Task: estimate the DFT (r2SCAN) result for the (0001) Ho2O2S surface (space group No. 164) (outermost layer O, subsurface Ho).
Answer: surface energy 1.14 J/m2

Task: estimate the hybrid DFT (HSE06) result for In on the Ag site (InAg) in AgIn2AsS2 (space group No. 119) (remark: further charges may be stable).
Answer: transition level above valence band (+2/+1) 0.76 eV, transition level below conduction band (+2/+1) 0.04 eV, transition level above valence band (+1/0) 0.80 eV and transition level below conduction band (+1/0) 0.00 eV

Q: What does hybrid DFT (HSE06) give for a Mg dopant on a Zn site paired with a Sn dopant on a Ga site (MgZn–SnGa) in indium gallium zinc oxide (InGaZnO4) (space group No. 10) (an ordered alloy) (remark: shallow levels aren't counted)?
A: The only stable charge is 1 e.

Q: What does r²SCAN with HSE06 band edges give for a Zr dopant on an Y site (ZrY) in yttrium molybdenum oxide (Y2Mo3O12) (space group No. 32) (site 4c at 0.19 0.5 0.47, in the growth that favours it most) (remark: further charges may be stable)?
A: The formation energy with Fermi level at valence band top (charge +1) is -2.66 eV and the formation energy with Fermi level at valence band top (charge 0) is 1.06 eV.

Task: estimate the r²SCAN with HSE06 band edges result for Ge on the Sn site (GeSn) in ordered Sn0.75Ge0.25O2 (space group No. 71) (site 4f at 0.25 0.5 0).
Answer: unpaired electrons (charge +1) 1 and unpaired electrons (charge 0) 0.00

Q: What does DFT (r2SCAN) give for the (100) AgPd(SO4)2 surface (space group No. 12) (outermost layer O, subsurface O and S, from the bulk band edges)?
A: The electron affinity is 7.53 eV.

Q: What does hybrid DFT (HSE06) give for the (110) face of aluminum chromium tantalum oxide (AlCrTaO6) (space group No. 102) (outermost layer 3 O, subsurface Al2Cr2Ta2O6, from the bulk band edges)?
A: The electron affinity is 6.11 eV.

Task: estimate the CCSD(T) embedded in RPA+ result for Mg migration by the interstitial mechanism in Sc2O3 (bixbyite, charge +2) (remark: 1 of the search's elastic bands or relaxations gave no result, which could hide a lower path; this method missed its lab check).
Answer: migration barrier (in all three dimensions) 1.62 eV

Task: estimate the DFT (r2SCAN) result for a pair of Al_Ir and Ir_Al antisite defects in Ir-Al compound IrAl3 (space group No. 194) (charge: 0).
Answer: energy to exchange two nearby atoms 1.75 eV

Task: estimate the hybrid DFT (HSE06) result for a Zr interstitial (Zr_i) in ZrSi2O6 (space group No. 15).
Answer: transition level above valence band (+4/+3) 2.74 eV, transition level below conduction band (+4/+3) 4.04 eV, transition level above valence band (+3/+2) 3.90 eV, transition level below conduction band (+3/+2) 2.88 eV, transition level above valence band (+2/+1) 4.81 eV and transition level below conduction band (+2/+1) 1.98 eV

Q: What does DFT (r2SCAN) give for migration of the B interstitial in gallium nitride (GaN) (+1 charge state)?
A: The migration barrier (within the (0 0 1) plane) is 1.42 eV and the upper bound on the migration barrier (in all three dimensions) is 1.83 eV.

Task: estimate the hybrid DFT (HSE06) result for the (100) ordered BaHf0.75Ti0.25O3 surface (space group No. 38) (outermost layer TiO2, subsurface BaO, from the bulk band edges).
Answer: electron affinity 2.60 eV

Task: estimate the DFT (r2SCAN) result for the (100) face of La-Ni-Bi compound LaNiBi (space group No. 216) (outermost layer LaBi, subsurface Ni, from the bulk band edges).
Answer: electron affinity 2.78 eV

Task: estimate the DD-RSH-CAM result for interstitial H in GeSiS3 (space group P21/c).
Answer: transition level above valence band (+1/-1) 1.72 eV and transition level below conduction band (+1/-1) 1.55 eV

Q: What does DFT (r2SCAN) give for the (100) orthorhombic YNiO3 perovskite surface (outermost layer 2 O, subsurface Y)?
A: The surface energy is 1.51 J/m2.

Q: What does DFT (r2SCAN) give for the (103) face of calcium platinum copper silicide (CaPtCuSi2) (space group No. 119) (outermost layer Cu, subsurface Si)?
A: The work function is 3.82 eV.

Q: What does r²SCAN+rVV10 give for the (20-1) surface of Cu2ZnSnTeSe3 (space group Cm) (ending in Sn over ZnSe2)?
A: The work function is 5.20 eV.

Q: What does r²SCAN with HSE06 band edges give for Y on the W site (YW) in yttrium tungsten nitride (YWN3) (space group No. 11) (remark: further charges may be stable)?
A: The unpaired electrons (charge +2) is 1, the unpaired electrons (charge +1) is 0.00 and the unpaired electrons (charge -3) is 0.00.

Q: What does DFT (r2SCAN) give for the (110) surface of CoAl6 (space group Cmcm) (ending in Al over 2 Al)?
A: The outer atoms move out from slab middle (Al) is -0.17 Å.

Q: What does r²SCAN with HSE06 band edges give for a missing O atom (VO) in rhombohedral LiNbO3 (space group No. 161) (remark: further charges may be stable)?
A: The unpaired electrons (charge +2) is 0.00, the unpaired electrons (charge +1) is 1 and the unpaired electrons (charge 0) is 0.00.

Q: What does r²SCAN+rVV10 give for Gd2GeBr2 (space group No. 164)?
A: The exfoliation energy is 13.0 meV/Å², the exfoliation energy is 39 meV/atom, the layer ionisation energy is 4.76 eV, the layer electron affinity is 4.33 eV and the layer thickness between outermost nuclei is 6.75 Å.

Q: What does r²SCAN+rVV10 with HSE06 band edges give for a F dopant on a Se site (FSe) in SrLaAsSe (space group No. 160) (in the growth that favours it most)?
A: The formation energy with Fermi level at valence band top (charge +1) is -0.53 eV and the formation energy with Fermi level at valence band top (charge 0) is 0.82 eV.

Q: What does DFT (r2SCAN) give for a neutral missing C atom (VC) in NdRh2B2C (space group No. 139) (C-rich)?
A: The unrelaxed formation energy is 0.60 eV and the change of net moment without 4f moments is 0.0 μB.

Q: What does DFT (r2SCAN) give for the (001) ordered Na0.5Li1.5Ge surface (space group No. 62) (outermost layer Li, subsurface Li)?
A: The work function is 2.91 eV.

Task: estimate the r²SCAN+rVV10 result for As2Se3 (space group C2/m).
Answer: energy above hull 14 meV/atom, cohesive energy 2.97 eV/atom and density 5.31 g/cm³
As measured, As2Se3 (amorphous) has a density of 4.55 g/cm³. As measured, As2Se3 (phase not stated) has a cohesive energy of 2.93 eV per atom (heats of formation).

Q: What does r²SCAN with HSE06 band edges give for N on S's site in Cu2HgSnSe3S (space group Cm) (in the growth that favours it most)?
A: The formation energy with Fermi level at valence band top (charge 0) is 3.20 eV and the formation energy with Fermi level at valence band top (charge -1) is 3.27 eV.

Task: estimate the DFT (r2SCAN) result for a Mg dopant on an Al site paired with a Mg dopant on an Al site (MgAl–MgAl) in α-Al2O3.
Answer: binding energy (positive if they attract) (Mg_Al(0) + Mg_Al(0) → Mg_Al–Mg_Al(0)) 0.15 eV, binding energy (positive if they attract) (Mg_Al(-1) + Mg_Al(0) → Mg_Al–Mg_Al(-1)) 0.07 eV and binding energy (positive if they attract) (Mg_Al(-1) + Mg_Al(-1) → Mg_Al–Mg_Al(-2)) -0.49 eV

Task: estimate the r²SCAN with HSE06 band edges result for Al on the C site (AlC) in rhombohedral Al4C3 (site 3a at 0 0 0) (remark: further charges may be stable).
Answer: transition level above valence band (+3/+1) 0.58 eV, transition level below conduction band (+3/+1) 1.58 eV, transition level above valence band (+1/0) 0.78 eV, transition level below conduction band (+1/0) 1.38 eV, transition level above valence band (0/-1) 1.13 eV and transition level below conduction band (0/-1) 1.03 eV

Task: estimate the DFT (r2SCAN) result for Pt.
Answer: nearest neighbours (Pt–Pt) 2.79 Å

Task: estimate the r²SCAN with HSE06 band edges result for a Pr dopant on a Mg site (PrMg) in normal spinel Mg2TiO4 (space group No. 227) (remark: further charges may be stable; 4f levels left out).
Answer: transition level above valence band (+1/0) 5.21 eV and transition level below conduction band (+1/0) 1.09 eV

Task: estimate the DFT (r2SCAN) result for the (001) surface of EuRh2P2 (space group I4/mmm) (ending in half a plane of Eu over P).
Answer: tensile surface stress averaged over directions 2.6 N/m

Task: estimate the DFT (r2SCAN) result for the (101) face of strontium silicide (Sr5Si3) (space group No. 140) (outermost layer a half layer of Sr, subsurface Sr and Si).
Answer: surface energy 0.74 J/m2